Calculated properties

formula & space group & case & functional & remark & result \\
\hline
solid Fe(C5H4I)(C5H5) (C5H4I has SMILES Ic1cc[cH-]c1) & - & molecular crystal, space group Pc, 4 formula units per primitive cell & rev-vdW-DF2 & - & volumetric mass density 2.264 g cm⁻³; unit-cell length along the unique axis 9.660 Å; lowest optic mode frequency at the Brillouin-zone centre 24 cm^-1 \\
Si vacancy decorated with 4 H atoms near the interface of Si3N4 on Si(001) & - & 1.2 Å into the Si from interface 1 & HISS & one site in one model; shallow levels aren't counted & most stable charge state over the full Si bandgap 0.00 e \\
amorphous In-Zn mixed oxide with a molar In-to-Zn ratio of 5:1 & - & O atom (bonded to 4 In; 3.03 Å from the defect) at interstitial H (charge +1; as a hydroxyl; nearest metals In at 2.6 Å, In at 2.6 Å, In at 2.6 Å, In at 2.8 Å and In at 3.4 Å) & r²SCAN & not checked against measurements; a learned potential made the glass; without the cell's charged background, about 0.2 eV higher per unit of positive charge; with the core hole its sign may differ & O 1s BE shift (initial state only) vs. mean O BE of the defect-free film -0.03 eV; change in the atom's initial-state O 1s binding energy on introducing the defect -0.03 eV \\
SiC (silicon carbide) & F-43m & in shear on (110) along [001], other stresses relaxed & HSE06 on r²SCAN geometries & on a coarse k-mesh that may miss the band edges & bandgap at the r2SCAN peak stress 1.00 eV \\
amorphous In-Ga mixed oxide with a molar In-to-Ga ratio of 1:5 & - & O atom (bonded to 1 In and 2 Ga; 2.94 Å from the defect) at an O vacancy (charge +2; the missing O was bonded to 3 Ga; nearest metals Ga at 1.4 Å, Ga at 2.2 Å, Ga at 2.4 Å, Ga at 3.4 Å and Ga at 3.5 Å) & HSE06 on r²SCAN geometries & such values missed their lab check; a learned potential made the glass; the structure isn't a minimum in HSE06; includes a lasting rearrangement of the glass & ¹⁷O quadrupolar coupling constant C_Q 4.79 MHz \\
SiH3CH3* dissociation to SiH2CH3* + H* over Si-precovered, Si-terminated Mo3Si(110) (8.9 adatoms/nm²) & - & 1.35 nm² cell & optB88-vdW//rev-vdW-DF2 & the same calculation in rev-vdW-DF2 missed its lab check on clean surfaces' barriers; the barrier may be too low, as DFT didn't follow the whole path & forward barrier E_a,fwd, referenced to the adsorbed reactant 0.52 eV; reverse activation barrier from the separately adsorbed products 1.33 eV; transition-state energy relative to the gas-phase reactant 0.05 eV \\
HfN (hafnium nitride) & Fm-3m & platinum on a hafnium site at a coherent twin boundary on (111) passing through the cation plane & r²SCAN & not checked against measurements; the reference site may not be converged; a lower structure may be missing & E_seg at the site nearest the fault plane, negative for binding 0.402 eV; E_seg at the most stable site near the fault, negative for binding 0.276 eV; change in fault energy per 1% of sites, estimated for a dilute random solid solution 22.9 mJ/m² \\
Ni(CH3CH(CH3)NCHCHNC(CH3)CH3)(iPr-dad) adsorbed on Ni(111) & - & iPr-dad: 1,4-diisopropyl-1,4-diazabutadiene & rev-vdW-DF2 & close to its periodic image, so may depend on the cell's size & Bader charge on the adsorbate (net) -0.92 e \\
a-SiO2 (4.1 F/nm²) & - & Hf atom (bonded to 4 F, and to 2 O of the surface) of intact adsorbed HfF4, coverage 0.69 per nm² & PBEsol ΔSCF on r²SCAN+rVV10 geometries & its lab check passed, but had no case like this; one small patch, and a learned potential made the glass; the surface is metastable, as it has a lower form; its calibration, in a metal, may not carry over; less sure for a transition metal in a compound & BE(Hf 4f7/2) relative to E_vac of the surface prior to adsorption (single-line experimental calibration) 23.47 eV \\
AlN (aluminum nitride) & - & defect pair of a substitutional Ca impurity at the Al site and a substitutional Mg impurity at the Al site (Ca_Al–Mg_Al), charge -1, spin 1/2, about Cs symmetry & PBEsol on HSE06 geometries & - & sum of Al atomic spin populations 0.01 electrons; sum of Ca atomic spin populations 0.05 electrons; sum of Mg atomic spin populations 0.00 electrons; sum of N atomic spin populations 0.94 electrons \\
glassy Al2SiO5 & - & reaction Si-O + H2 → Si-H + H-O of one molecule with one Si-O bond, at one 1.57 Å bond picked for a low transition state, with the attacked Si bonded to 4 O, and the leaving O to 1 Si and 1 Al at an angle of 147° to the bond, with the molecule beside it, before it reacts & r²SCAN+rVV10 & a learned potential made the glass & d(Si–O) between the attacked and leaving atoms 1.57 Å; distance between the attacked Si and the attacking H of the molecule 2.82 Å; distance between the attacking H of the molecule and the transferred H 0.75 Å; separation between the departing oxygen and the hydrogen being transferred 2.42 Å \\
monoclinic hafnium oxide & - & defect pair of a substitutional Y impurity at the Hf site and a vacancy on the O sublattice (Y_Hf–V_O), on the O site with 3 Hf neighbours at a mean 2.08 Å, net spin 1 μB at charge 0 and 0 μB at charge -1 & r²SCAN & such energies were too low in their lab check & vertical optical transition energy for electron ionization at q = -1 1.68 eV \\
bare W(110) slab & - & one impact of a neutral 50 eV Ar atom, incident along the normal, aimed at a point 0.1 Å from the middle of the widest gap between the top atoms, on a line that passes 1.57 Å from W at the top and 1.73 Å from W at the top, slab at 0 K, depths below the host's highest atom, negative above it & r²SCAN molecular dynamics & one trajectory, not a mean & kinetic energy of the impinging particle at a simulation time of 141.6 fs 9.27 eV \\
interstitial H near SiO2 on Si-strained Si0.75Ge0.25(001) & - & 0.9 Å into the amorphous SiO2 from interface 2, bonded to 1 O at charge +1, bonded to 1 Si at charge -1 & HSE & one site in one model; its rebonding leaves an atom further out short of a bond; a lower state of another sort isn't counted; this method missed its lab check; includes rebonding & defect level above the Si0.75Ge0.25 VBM for a change of charge from 0 to -1 with atoms frozen in the initial-state geometry 0.93 eV; Franck-Condon shift in the final state of the 0 → -1 charge transition 0.29 eV; configuration coordinate displacement ΔQ for the 0/-1 transition 3.5 amu^½ Å \\
Zn2SnO4 (P4122) doped with Mo on 3.12% of the Zn sites (7.7×10²⁰ cm⁻³) & - & periodic array of neutral dopants, site beside 6 O, at the undoped r2SCAN lattice, no spin-orbit coupling & LAK on r²SCAN geometries & the same calculation in HSE06 missed its lab check & c-axis optical effective mass of the undoped host at the same electron density in the rigid-band approximation 0.403 m0; free-carrier optical mass for light polarized perpendicular to c (rigid-band host, equal electron concentration) 0.398 m0 \\
monoclinic zirconia & P2_1/c & defect pair of a substitutional Cl impurity at the O site and a substitutional Nb impurity at the Zr site (Cl_O–Nb_Zr), charge 0, spin 1, on the O site with 3 Zr at a mean 2.09 Å, about C1 symmetry, nucleus: O with 3 Zr at 2.15 to 2.24 Å and 1 Nb at 2.24 Å, 2.24 Å from the atom with the most spin & PBEsol on HSE06 geometries & - & isotropic ¹⁷O HFCC 1.47 MHz; anisotropic ¹⁷O hyperfine coupling constant b (A∥ = a + 2b) 1.11 MHz; eQV_zz/h at the ¹⁷O nucleus -1.47 MHz; net spin within the atom's Voronoi cell 0.047 electrons \\
glassy ZrSiO4 & - & one H2 molecule, at one cell's bottleneck, in a ring of 3 Zr, 2 Si and 5 O atoms, centred 1.6 Å from the nearest atom of the undisturbed glass, closest contact H to O 1.98 Å & r²SCAN on r²SCAN+rVV10 geometries & not checked against measurements; a learned potential made the glass; bonds of the glass change & permeation barrier (highest point on the lowest-barrier path through the glass, relative to the free gas) 1.07 eV; migration energy E_m (deepest site to the peak of the lowest-barrier path across the glass) 1.09 eV \\
abstraction TS for Ga(C2H5)3(g) + NH2(g) → Ga(C2H4)(C2H5)2(g) + NH3(g) & - & doublet path & ωB97X-D3(BJ) & - & absolute value of the imaginary frequency 1213 cm^-1; d(Ga–N) of the additional bond between the reactants 1.98 Å; MBO of the extra Ga–N bond between the two reactants 0.75; sum of Hirshfeld charges on the atoms of the first reactant 0.08 e; net spin population on the first reactant fragment 0.89 \\
diffusion of the pair of substitutional Cu and a vacancy on Al sites along the Σ5 (310)[001] symmetric tilt grain boundary in CsCl-type IrAl & - & - & r²SCAN & not checked against measurements & barrier height for diffusive migration along [001] 1.39 eV; barrier height for diffusive migration along [1-30] 4.49 eV; lowest-direction migration energy relative to bulk -1.23 eV; migration barrier in the easiest direction minus the bulk's, plus the segregation energy -0.59 eV \\
hexagonal ZnO (P63mc) with P substituting for 2.78% of the Zn atoms (1.2×10²¹ cm⁻³) & - & periodic array of neutral dopants, at the undoped r2SCAN lattice, site symmetry m, no spin-orbit coupling & r²SCAN & not checked against measurements; another form is close in energy, and other methods may prefer it; one dopant per cell can't show mixed charge states & free electrons per dopant 1 \\
magnesium and zirconium co-doped Al0.75Sc0.25N, hexagonal BN-like polymorph with planarity enforced, 4.17% and 4.17% of cation sites respectively & - & stress-free, one quasi-random Al32Sc12Zr2Mg2N48 cell & r²SCAN & not checked against measurements & lattice parameter a 3.430 Å; cell length c 4.297 Å \\
amorphous phase of In-Ga-Zn-O with 3:2:1 cation stoichiometry & - & O atom (bonded to 1 In, 1 Ga and 1 Zn; to 1 In, 1 Ga and 2 Zn without the defect; 2.74 Å from the defect) at an O vacancy (charge +2; the missing O was bonded to 3 In; nearest metals In at 2.0 Å, In at 2.3 Å, In at 2.4 Å, Ga at 3.1 Å and Ga at 3.4 Å) & HSE06 on r²SCAN geometries & such values missed their lab check; a learned potential made the glass & ¹⁷O quadrupolar coupling constant C_Q 5.41 MHz \\
otherwise bare GaAs(001)-c(4×4)α surface & - & reaction AsH2C(CH3)3(g) + Cl* → AsHC(CH3)3* + HCl(g) (exchange with a surface group; the molecule's H atom bonds to the surface group's Cl atom, and the rest of the molecule stays on the surface) at a surface Ga atom, a neighbouring As bears H, the dimer is the middle one of its block, 1.28 nm² cell & rev-vdW-DF2//r²SCAN+rVV10 & not checked against measurements & adsorption energy before reaction (negative if bound) -0.91 eV; energy of reaction between isolated reactants and isolated products 0.25 eV \\
gaseous NbCl5(C2H4) & - & name: pentachloro(ethylene)niobium & binary-encounter-Bethe (BEB) theory on Hartree-Fock orbitals with an ωB97M-V threshold & not checked against measurements & σ_ion (total, electron impact, 100 eV) 22.6 Å²; σ_ion (total, electron impact, 200 eV) 17.7 Å²; σ_ion (total, electron impact, 500 eV) 10.3 Å²; σ_ion (total, electron impact, 1000 eV) 6.22 Å² \\
the aqueous cleavage of the Si-Ge bond of Si(OH)2-Ge on an edge of a ten-atom cage cut from silicon and capped with H, as on a (100) face, with Si elsewhere (a cluster model of SiGe) by HF2⁻ & - & 3 further explicit waters, etchant at 1 mol/L, associative path & PBE0-D3(BJ)/SMD//B3LYP-D4 & this method missed its lab check; the change with temperature is unreliable; ωB97M-V's barriers for Ge and SiGe are far above those from measured etch rates & per-bond log10 TST rate (rate in s⁻¹) for 1 M etchant at T = 80 °C 4.4 \\
amorphous In-Zn mixed oxide with a molar In-to-Zn ratio of 2:1 & - & O atom (bonded to 4 In; 3.88 Å from the defect) at an O vacancy holding two H (charge 0; as two H on metals; the missing O was bonded to 3 In and 1 Zn; nearest metals In at 2.0 Å, In at 2.1 Å, In at 2.4 Å, Zn at 2.7 Å and In at 3.3 Å) & r²SCAN & such values missed their lab check; a learned potential made the glass; the sign means little, as η is near 1 & ¹⁷O quadrupolar coupling constant C_Q -1.26 MHz; EFG asymmetry parameter η 0.98 \\
first transition state in the aqueous oxidation of the Si-H bond of Si(SiH3)(OH)2-H (a cluster model of silicon) by ClO⁻ & - & 3 further explicit waters, etchant at 1 mol/L, multistep oxidation; at this point: Si-O forms & ωB97M-V/SMD//B3LYP-D4 & - & WBI of the Si–H bond to the leaving group 0.86; IAO partial charge of the central Si 1.23 e; leaving H atom charge (IAO) -0.21 e; Wiberg bond order of the Si–O bond being formed 0.23 \\
surface reaction CH3C(CH2)NH2_ads → CH2C(CH2)NH2_ads + H_ads on NiSi(010) terminated by both Ni and Si atoms (axis convention b < a < c) & - & - & harmonic transition-state theory on rev-vdW-DF2 & this method missed its lab check on barriers; a much lower path may exist & log10(k_f/s⁻¹) at 200 °C -1.2; log10(k_f/s⁻¹) at 300 °C 1.4; log10(k_f/s⁻¹) at 400 °C 3.3; log10 of the reverse rate constant in s⁻¹ at 300 °C, per site at unit coverages 2.3; log10 of the reactive uptake coefficient per gas-surface collision at T = 300 °C 0.0 \\
an O vacancy near the interface of amorphous HfO2 on monolayer WSe2 & - & 2.0 Å into the amorphous HfO2 from interface 1, at a site bonded to 3 Hf & HSE06+D3(BJ) & one site in one model; one charge is only metastable; the defect moves or rebonds away from this site; includes a wider rearrangement of the stack; a lower structure may be missing; this method missed its lab check & ε(+2/0) − E_VBM, a-HfO2 4.20 eV; separation between the amorphous HfO2 conduction-band edge and the +2/0 trap level, E_C − E_t 1.36 eV \\
a-In-Ga-Zn-O (In:Ga:Zn = 1:3:6) containing an H_i defect & - & 154-atom sample no. 1 & DD-PBE0 + transition-state theory with r²SCAN prefactors & a learned potential made the glass; the activation energy is too high, to judge by measurements & log10 of the defect diffusion coefficient in cm²/s at 100 °C, with the Fermi level at the CBM and trapping at charge -1 -22.9; log10 of the defect diffusion coefficient in cm²/s at 200 °C, with the Fermi level at the CBM and trapping at charge -1 -18.4; log10 of the defect diffusion coefficient in cm²/s at 300 °C, with the Fermi level at the CBM and trapping at charge -1 -15.3; log10 of the defect diffusion coefficient in cm²/s at 400 °C, with the Fermi level at the CBM and trapping at charge -1 -13.2 \\
gaseous SnCl3(NHMe) & - & name: trichloro(methylamido)tin & G0W0@ωB97X-D3(BJ)//ωB97X-D3(BJ) & - & binding energy of occupied level 1 counted down from the HOMO, degenerate levels counted once 10.0 eV \\
the gas-phase ligand exchange Ir(acac)3 + AlH3 → IrH(acac)2 + AlH2(acac) & - & acac: acetylacetonate & transition-state theory with Eckart tunneling on ωB97M-V//ωB97X-D3(BJ) & not checked against measurements; in ωB97M-V at 300 °C it's limited by collisions, so only an upper bound; part of the path wasn't followed, so the barrier may be higher; a far lower saddle may exist; overstated, as the saddle lies below the reactants & log10 of the high-pressure-limit rate constant (cm³ molecule⁻¹ s⁻¹) at 100 °C -9.4; log10 of the high-pressure-limit rate constant (cm³ molecule⁻¹ s⁻¹) at 200 °C -9.3; log10 of the high-pressure-limit rate constant (cm³ molecule⁻¹ s⁻¹) at 300 °C -9.4; log10 of the high-pressure-limit rate constant (cm³ molecule⁻¹ s⁻¹) at 400 °C -9.6 \\